At the rev-vdW-DF2 level, the band of the O-H stretch of OH bonded to Si (one mode per cell) at the reacting site after the step O-H* + MoO2Cl2 → O-MoO2Cl* + HCl on OH/H-terminated Si(100)-(2×1) (one of each per dimer, all OH on the same side of the dimer row) (1.2 nm² cell) (remark: the product may have lower forms) shows an ω_harm of 3655 cm-1.
According to r²SCAN+rVV10, the band of the N-C stretch of CH2 bonded to C and N (mixed with the N-C stretch of CH3 bonded to N; skeletal bend at Hf bonded to five N; 2 modes per cell) at the reacting site after the step N-H* + Hf(NEtMe)4 → N-Hf(NEtMe)3* + HNEtMe on (101) facet of SiO2 (α-cristobalite) terminated by NH2 at an areal density of 4.9 nm⁻² (1.6 nm² cell) (remark: such values missed their lab check in r2SCAN+rVV10; one of several forms of this termination; the product may have lower forms) has an intensity-weighted band centre (harmonic) of 1173 cm-1.
At the PBEsol level, the band of the N-H stretch of NH bonded to two Si (one mode per cell) at the reacting site after the step N-HfCl3* + NH3 → N-HfCl2(NH2)* + HCl (earlier: HfCl4 binds at N-H and loses Cl as HCl) on β-Si3N4(0001) (NH2: 6.0 nm⁻², NH: 6.0 nm⁻²) (1.5 nm² cell) (remark: such values missed their lab check in r2SCAN+rVV10; the product may have lower forms) shows an ω_harm of 3343 cm-1.
According to r2SCAN, a complex of a H interstitial and Y replacing Hf (H_i–Y_Hf) in baddeleyite-type hafnium oxide (charge 0, C1 symmetry, local vibrational mode: the 2nd highest of 2, a bend or wag of H across its bond to O) has a harmonic vibrational wavenumber of 905 cm-1 and an ω_harm (¹⁶O→¹⁸O, one O at 0.98 Å from defect H) of 902 cm-1.
At the HSE06 at r²SCAN's lattice level, C on Al's site next to N on O's site in α-Al2O3 (R-3c) (charge -2, C1 symmetry, local vibrational mode: the only one, mainly a stretch of C-N) (remark: its lab check passed, but had no case like this) shows a harmonic vibrational wavenumber of 1853 cm-1.
According to r2SCAN, a complex of F replacing N and B replacing Ga (F_N–B_Ga) in wurtzite gallium nitride (P6_3mc) (charge +2, Cs symmetry, local vibrational mode: the 2nd highest of 9) has a harmonic vibrational wavenumber of 920 cm-1 and a harmonic LVM frequency for ¹⁰B instead of ¹¹B at the defect B site of 950 cm-1.
According to PBEsol, the band of the Si-H stretch of SiH3 bonded to C (the higher in wavenumber of 2 such; one mode per cell) at the reacting site after the step SiH4(g) → SiH3* + H* (at two bonded surface atoms (bare Si and bare C)) on otherwise H-passivated (11-20) surface of 4H-SiC (1.1 nm² cell) (remark: the product may have lower forms) has an ω_harm of 2184 cm-1.
According to rev-vdW-DF2, the band of the in-plane vibration of H bonded to three Ru (the lower in wavenumber of 2 such; one mode per cell) at the reacting site before the step Me* + H* → CH4 (earlier: CH4 dissociates at a bond to H) on clean Ru(0001) surface (1.0 nm² cell) (remark: such values missed their lab check in r2SCAN+rVV10) has an ω_harm of 709 cm-1.